Computed values

HSE gives Rb₂Pb₂Te₃ (space group Pnma) a computed smallest direct band-gap energy Eg,dir of 1.65 eV. a search for other structures (r²SCAN, from learned potentials' guesses) gives Hf₃TiN (space group C2/m) an energy above this phase of the most stable alternative polymorph from a structure search of -53 meV/atom. r²SCAN+rVV10 predicts that GdCl₂ (space group P6₃/mmc) has an energy barrier for interlayer sliding of 1.19 meV Å⁻². r²SCAN predicts that InAl₂N₃ (space group Cmc2₁) has a heat of formation of -1.11 eV atom⁻¹.